At the PET-MAD-S 1.6 (machine-learned potential) level, WTaCN (space group P3m1, #156) (remark: doubtful: it relaxed to a cell whose proportions differ from the given one's by over 8%; without LO-TO splitting) shows a maximum zone-center phonon frequency (no LO-TO splitting) of 716 cm^-1.
According to PET-MAD-S 1.6 (machine-learned potential), IrY6TeSe (space group P-62c, #190) (remark: without LO-TO splitting) has a maximum zone-center phonon frequency (no LO-TO splitting) of 187 cm^-1.
According to r2SCAN, Ga2Al2ScN5 (space group Imm2, #44) (remark: without LO-TO splitting) has a maximum zone-center phonon frequency (no LO-TO splitting) of 802 cm^-1.
At the MACE-MPA-0 (machine-learned potential) level, Ru10CuPd (space group P-6m2) (remark: without LO-TO splitting) shows a maximum zone-center phonon frequency (no LO-TO splitting) of 224 cm^-1.
At the SevenNet-0 (machine-learned potential) level, IrSbP (space group P2_1/c, #14) (remark: without LO-TO splitting) shows a maximum zone-center phonon frequency (no LO-TO splitting) of 354 cm^-1.
According to MACE-MPA-0 (machine-learned potential), MoVTi3N5 (space group R3m, #160) (remark: without LO-TO splitting) has a maximum zone-center phonon frequency (no LO-TO splitting) of 550 cm^-1.
At the PET-OMat-S (machine-learned potential) level, Zn3HfSe2Br6 (space group P21/c) (remark: without LO-TO splitting) shows a maximum zone-center phonon frequency (no LO-TO splitting) of 267 cm^-1.
At the PBEsol level, Na2ScH5 (space group P4/mmm) (remark: without LO-TO splitting) shows a maximum zone-center phonon frequency (no LO-TO splitting) of 1945 cm^-1.
At the PET-OMat-S (machine-learned potential) level, Pb4SnS3Se2 (space group I4/mmm, #139) (remark: without LO-TO splitting) shows a maximum zone-center phonon frequency (no LO-TO splitting) of 206 cm^-1.
At the PBEsol level, Sn4Cu2Pd (space group C2/m, #12) (remark: without LO-TO splitting) shows a maximum zone-center phonon frequency (no LO-TO splitting) of 197 cm^-1.
According to r2SCAN, InMnNb (space group P6_3/mmc, #194) (remark: without LO-TO splitting) has a maximum zone-center phonon frequency (no LO-TO splitting) of 226 cm^-1.
According to optPBE-vdW, InGaSe2 (space group P4/mmm) (remark: without LO-TO splitting) has a maximum zone-center phonon frequency (no LO-TO splitting) of 145 cm^-1.
At the MACE-MPA-0 (machine-learned potential) level, ZnScBi (space group P4/nmm) (remark: doubtful: it relaxed to a cell whose proportions differ from the given one's by over 8%; without LO-TO splitting) shows a maximum zone-center phonon frequency (no LO-TO splitting) of 179 cm^-1.
At the r2SCAN+D3(BJ) level, C7H8O2Te (space group P-1, #2) (at 4 GPa) (remark: without LO-TO splitting) shows a maximum zone-center phonon frequency (no LO-TO splitting) of 3250 cm^-1.
According to PET-MAD-S 1.6 (machine-learned potential), TaW2N3 (space group R32) (remark: without LO-TO splitting) has a maximum zone-center phonon frequency (no LO-TO splitting) of 514 cm^-1.
At the PBEsol level, Al2PbS4 (space group I422, #97) (remark: without LO-TO splitting) shows a maximum zone-center phonon frequency (no LO-TO splitting) of 498 cm^-1.
At the r2SCAN level, MgLaPS (space group R-3m, #166) (remark: without LO-TO splitting) shows a maximum zone-center phonon frequency (no LO-TO splitting) of 338 cm^-1.
At the PET-OMat-S (machine-learned potential) level, Ag8SbP2 (space group C2/m, #12) (remark: without LO-TO splitting) shows a maximum zone-center phonon frequency (no LO-TO splitting) of 287 cm^-1.
At the HSE06 level, BeSnPSb (space group Cc) (remark: without LO-TO splitting) shows a maximum zone-center phonon frequency (no LO-TO splitting) of 574 cm^-1.
At the PET-OMat-S (machine-learned potential) level, Pd7Ta6 (space group R-3m, #166) (remark: without LO-TO splitting) shows a maximum zone-center phonon frequency (no LO-TO splitting) of 317 cm^-1.
According to SOGGA11, Al4P3Bi (space group I-42m) (remark: without LO-TO splitting) has a maximum zone-center phonon frequency (no LO-TO splitting) of 429 cm^-1.
At the PBEsol level, Tl2CaSe2O8 (space group R-3m, #166) (remark: without LO-TO splitting) shows a maximum zone-center phonon frequency (no LO-TO splitting) of 873 cm^-1.
At the MACE-MPA-0 (machine-learned potential) level, InCdLiSe3 (space group Cm, #8) (remark: without LO-TO splitting) shows a maximum zone-center phonon frequency (no LO-TO splitting) of 359 cm^-1.
According to MACE-MPA-0 (machine-learned potential), Nb2Ni3Co (space group R-3m) (remark: without LO-TO splitting) has a maximum zone-center phonon frequency (no LO-TO splitting) of 359 cm^-1.
At the SevenNet-0 (machine-learned potential) level, Sc4CGa2 (space group I4/mmm, #139) (remark: without LO-TO splitting) shows a maximum zone-center phonon frequency (no LO-TO splitting) of 490 cm^-1.
According to rev-vdW-DF2, PbGeO3 (space group Pmmn, #59) (remark: without LO-TO splitting) has a maximum zone-center phonon frequency (no LO-TO splitting) of 788 cm^-1.
At the BEEF-vdW level, Sr2TeI2 (space group R-3m, #166) (remark: without LO-TO splitting) shows a maximum zone-center phonon frequency (no LO-TO splitting) of 144 cm^-1.
At the SevenNet-l3i5 (machine-learned potential) level, SnLa2SrO6 (space group R-3, #148) (remark: without LO-TO splitting) shows a maximum zone-center phonon frequency (no LO-TO splitting) of 578 cm^-1.
According to SevenNet-0 (machine-learned potential), Cu3Ba2O5 (space group Immm, #71) (remark: without LO-TO splitting) has a maximum zone-center phonon frequency (no LO-TO splitting) of 483 cm^-1.
At the PBEsol level, PbCdSn2Te4 (space group P2/m) (remark: without LO-TO splitting) shows a maximum zone-center phonon frequency (no LO-TO splitting) of 118 cm^-1.
According to PBEsol, Cd6Si2NF (space group Fm-3m, #225) (remark: without LO-TO splitting) has a maximum zone-center phonon frequency (no LO-TO splitting) of 381 cm^-1.
According to r2SCAN, PuNaCO5 (space group P6_3/mmc, #194) (remark: doubtful; without LO-TO splitting) has a maximum zone-center phonon frequency (no LO-TO splitting) of 1475 cm^-1.